DFT results

gaseous CrCl3 by PBE0-D3(BJ) -> electric dipole moment 0.33 D, orbital energy of the HOMO -8.61 eV, computed energy difference between the LUMO and the HOMO 3.98 eV, zero-point vibrational correction 9.8 kJ/mol, absolute entropy at 298 K (standard state) 340 J/(mol K), harmonic wavenumber of the strongest infrared band 505 cm-1
isolated neutral Zn–Hf atom pair, lowest state identified, negative values mean the hafnium end is negative by scalar-relativistic r2SCAN -> dipole moment at a separation of 1.4 Å 2.59 D, dipole moment at a separation of 1.5 Å 2.53 D, dipole moment at a separation of 1.6 Å 2.41 D, dipole moment at a separation of 1.8 Å 2.09 D, dipole moment at a separation of 2 Å 1.81 D, dipole moment at a separation of 2.2 Å 0.45 D
isolated neutral Br–Rh atom pair, lowest state identified, negative values mean the rhodium end is negative by scalar-relativistic r2SCAN -> dipole moment at a separation of 1.5 Å 0.90 D, dipole moment at a separation of 1.6 Å 1.08 D, dipole moment at a separation of 1.8 Å 1.60 D, dipole moment at a separation of 2 Å 2.37 D, dipole moment at a separation of 2.2 Å 3.59 D
gaseous SiMe3(NEtMe), name: (ethylmethylamino)trimethylsilane by ωB97M-V without VV10//ωB97X-D3(BJ) -> μ 0.35 D
gaseous MoH2Cl2, name: dichlorodihydridomolybdenum by ωB97M-V without VV10//ωB97X-D3(BJ) -> μ 0.32 D
an isolated pair of neutral Y and Pb atoms, lowest electronic state found, positive if the Pb end is positive by scalar-relativistic r2SCAN -> dipole moment at a separation of 1.4 Å -6.92 D, dipole moment at a separation of 1.5 Å -2.98 D, dipole moment at a separation of 1.6 Å -2.90 D, dipole moment at a separation of 1.8 Å -2.51 D, dipole moment at a separation of 2 Å -2.53 D, dipole moment at a separation of 2.2 Å -3.53 D
gaseous Si(CH3)3(NHSiH2NHSiH2Cl) by ωB97X-D3(BJ) -> dipole moment μ 1.18 D
gaseous OsC4O4, the monomer of Os3(CO)12, from the crystal with space group P21/c, 4 formula units per primitive cell by rev-vdW-DF2 -> dipole moment μ 0.01 D, harmonic wavenumber of the lowest-frequency vibrational mode 46 cm-1
gaseous Cu(NH2NH)(acac), acac: acetylacetonate by ωB97X-D3(BJ) -> dipole moment μ 3.88 D
gaseous GeCl3Br, name: bromotrichlorogermane by ωB97M-V without VV10//ωB97X-D3(BJ) -> μ 0.36 D
gaseous Si(NHEt)(OMe)3 by PBE0-D3(BJ) -> electric dipole moment 1.06 D, orbital energy of the HOMO -6.85 eV, computed energy difference between the LUMO and the HOMO 6.64 eV, zero-point vibrational correction 557.5 kJ/mol, absolute entropy at 298 K (standard state) 513 J/(mol K), harmonic wavenumber of the strongest infrared band 1150 cm-1
gaseous NbI4, name: niobium tetraiodide by ωB97M-V without VV10//ωB97X-D3(BJ) -> μ 0.00 D
gaseous CH3CH2SSiH2OSiH2OSiH2OSiH2OH by ωB97X-D3(BJ) -> dipole moment μ 2.02 D
gaseous HfCl2 by PBE0-D3(BJ) -> electric dipole moment 0.54 D, orbital energy of the HOMO -6.11 eV, computed energy difference between the LUMO and the HOMO 3.48 eV, zero-point vibrational correction 4.6 kJ/mol, absolute entropy at 298 K (standard state) 305 J/(mol K), harmonic wavenumber of the strongest infrared band 380 cm-1
gaseous [WEt5]2 by PBE0-D3(BJ) (remark: a ground state's spin is unsure) -> electric dipole moment 0.19 D, orbital energy of the HOMO -4.95 eV, computed energy difference between the LUMO and the HOMO 3.69 eV, zero-point vibrational correction 1706.2 kJ/mol, absolute entropy at 298 K (standard state) 910 J/(mol K), harmonic wavenumber of the strongest infrared band 3028 cm-1
gaseous TaF4(NH2) by PBE0-D3(BJ) -> electric dipole moment 2.40 D, orbital energy of the HOMO -8.99 eV, computed energy difference between the LUMO and the HOMO 6.77 eV, zero-point vibrational correction 91.3 kJ/mol, absolute entropy at 298 K (standard state) 368 J/(mol K), harmonic wavenumber of the strongest infrared band 691 cm-1